Simulation summary

1. rhombohedral bismuth triselenide (R-3m), Si_i defect: DD-RSH-CAM + a hydrogenic model with r2SCAN's band mass (remark: a lower state may be missing; spin-orbit coupling matters here, and is left out; this method missed its lab check) transition level above valence band (+2/+1) 0.75 eV, transition level below conduction band (+2/+1) 0.00 eV, transition level above valence band (+1/0) 0.75 eV, transition level below conduction band (+1/0) 0.00 eV
2. amorphous In-Ga oxide (In:Ga = 1:5), Ga atom (neighbours O at 1.76, 1.82, 1.85 and 1.88 Å; nearest metal Ga at 3.05 Å; 2.88 Å from the defect) at an O vacancy (charge +2; the missing O was bonded to 2 Ga; nearest metals Ga at 2.7 Å, Ga at 2.7 Å, Ga at 2.9 Å, Ga at 2.9 Å and Ga at 3.4 Å): LAK ΔSCF on r2SCAN geometries (remark: not checked against measurements; a learned potential made the glass; includes a lasting rearrangement of the glass; without the cell's charged background, about 0.2 eV higher per unit of positive charge) core-level Ga 2p binding-energy shift (relative to its element's mean in the defect-free film) -0.51 eV
3. O(2×2)/Ru(0001) surface with hcp-site O at 1/4 ML coverage, C atom (in C8H20N2Si; bonded to 3 H and C; one of 4 alike) of reacted SiH2(NEt2)2 (split into C8H20N2Si (on O and Ru) and 2 × H (on Ru)), coverage 0.57 × 10¹⁴ cm⁻²: r2SCAN ΔSCF on r2SCAN+rVV10 geometries (remark: its lab check passed, but had no case like this; other products may be lower) core-level C 1s binding energy (from the Fermi level, calibrated to one measured line) 284.78 eV
4. reactant complex of the gas-phase ligand exchange Ti(CH3CH(CH3)O)4 + Al(CH3)3 → Ti(CH3CH(CH3)O)3(CH3) + Al(CH3CH(CH3)O)(CH3)2, spin-zero state: r2SCAN-D4//ωB97X-D3(BJ) (remark: not checked against measurements) enthalpy at 298 K relative to the separated reactants -111.0 kJ/mol
5. an extra Nb atom in amorphous WSi2, relaxed from the largest voids, mean over sites: RPBE on r2SCAN geometries (remark: not checked against measurements; a learned potential made the glass) solution energy (against bulk Nb) -0.80 eV
6. rearranged form of fluorinated α-Al2O3(1-102), with terminal F and bridging F, after replacing 3.3 O per nm² by 2 F each, reaction O(surface) + F2(g) → 2 F(surface) + 1/2 O2(g), 1.22 nm² surface cell: HSE06//r2SCAN+rVV10 (remark: not checked against measurements; a rebuilt layer, which a real surface needn't reach) mean reaction energy (from zero up to this coverage) -4.70 eV
7. α-cristobalite SiO2(101) with 4.9 Si-H per nm², etch step (*O)3SiH + H2O(g) → (*O)2SiH(OH) + *OH (H2O breaking the Si-O back bond), 1.63 nm² cell: HSE06-D3(BJ)//r2SCAN+rVV10 computed gap of the thin slab with its surface states (before the step) 8.43 eV, highest occupied level of the slab (before the step, relative to vacuum) -8.94 eV, lowest unoccupied level of the slab (before the step, relative to vacuum) -0.51 eV, computed gap of the thin slab with its surface states (at the transition state) 7.24 eV, computed gap of the thin slab with its surface states (with the products adsorbed) 7.57 eV
8. monoclinic HfO$_2$, Tc substitutional on Hf, -1 charge state, S = 1, near-C1 symmetry: HSE net spin on all the Hf atoms 0.02 electrons, net spin on all the O atoms 0.28 electrons, net spin on all the Tc atoms 1.70 electrons
9. bare tetragonal SrTiO3(001), SrO-ended, ordered monolayer of the thiol C12H26S (R-SH → RS* + H*, R = dodecyl, H* on a surface anion), surface density 3.3 molecules per nm², 1 in each cell: rev-vdW-DF2 (remark: this kind of calculation missed its lab check; such tilts were far too large) tilt of the tails from the surface normal 55 degrees
10. O interstitial near the Al2SiO5/GaN(0001) interface, 5.4 Å into the GaN from interface 2, the N face, (000-1), of GaN against Al2SiO5, bonded to 4 Ga at charge +2, bonded to 3 Ga at charge -2: HSE (remark: one site in one model; this method missed its lab check) isotropic N-14 hyperfine coupling of the atom with the most spin (charge state -1) 27.2 MHz
11. gold dialuminide (Fm-3m), freestanding [110]-oriented nanowire, 1.49 nm in diameter,, 41 atoms per unit cell, composition Al27Au14: r²SCAN (remark: partly reconstructed from the ideal cut) mean change in bond length on relaxing from the ideal cut -1.2 %, largest distance between nuclei across the wire 13.6 Å
12. perovskite (BaTiO3)_8 cell with In occupying 1 and Ta occupying 1 of the Ti positions, minimum-energy configuration among those sampled, fully optimized, Cm symmetry, a ≤ b ≤ c in pseudocubic notation: DFT-LDA (remark: not checked against measurements; includes local shifts around the defects) mean polar displacement of Ti along a 0.059 Å, mean polar displacement of Ti along b 0.059 Å, mean polar displacement of Ti along c 0.134 Å
13. a-Ga-Zn-O (cation ratio Ga:Zn = 1:2), O atom (bonded to 1 Ga and 3 Zn; 3.72 Å from the defect) at an O vacancy holding one H (charge -1; as H on metal; the missing O was bonded to 1 Ga and 3 Zn; nearest metals Zn at 1.7 Å, Ga at 1.9 Å, Zn at 1.9 Å, Zn at 2.0 Å and Zn at 3.5 Å): HSE06 on r2SCAN geometries (remark: such values missed their lab check; a learned potential made the glass; it may ionize in a larger cell; metals trap two of the electrons, and in HSE06 such forms are almost never as stable as charge +1) quadrupole coupling C_Q of ¹⁷O -3.01 MHz
14. M-phase (P21/c) ZrO2 (-111) film with 6 layers of metal ions and vacuum on both sides, Sm-doped in the first subsurface cation layer, 2 Sm on Zr sites and 1 oxygen vacancy per 44 Å², unpassivated: r2SCAN+rVV10 (remark: not checked against measurements; includes a move of the O vacancy to the surface) mean change on doping in the bond vectors of cation layer 1 (counted from the face near the dopants) 0.80 Å, mean change on doping in the bond vectors of cation layer 2 (counted from the face near the dopants) 0.54 Å, mean change on doping in the bond vectors of cation layer 3 (counted from the face near the dopants) 0.24 Å, mean change on doping in the bond vectors of cation layer 4 (counted from the face near the dopants) 0.12 Å, mean change on doping in the bond vectors of cation layer 5 (counted from the face near the dopants) 0.07 Å, mean change on doping in the bond vectors of cation layer 6 (counted from the face near the dopants) 0.06 Å
15. aluminium nitride, Ir_Al defect, charge -2, spin 1, about C3v symmetry, nucleus: N with 4 Al at 1.87 to 1.92 Å, 3.44 Å from the atom with the most spin, mean of 6 alike: r2SCAN on HSE06 geometries quadrupole coupling eQVzz/h of ¹⁴N -0.16 MHz, net spin on the atom (in its Voronoi cell) 0.011 electrons
16. amorphous multicomponent oxide with In, Ga and Zn cations in a mole ratio of 2:3:1, O atom (bonded to 3 In and 1 Zn; 3.33 Å from the defect) at an O vacancy (charge 0; the missing O was bonded to 3 In; nearest metals In at 1.4 Å, In at 2.1 Å, In at 2.2 Å, Ga at 3.1 Å and Zn at 3.3 Å): r²SCAN (remark: such values missed their lab check; a learned potential made the glass) quadrupole coupling C_Q of ¹⁷O -2.50 MHz, field-gradient asymmetry η 0.41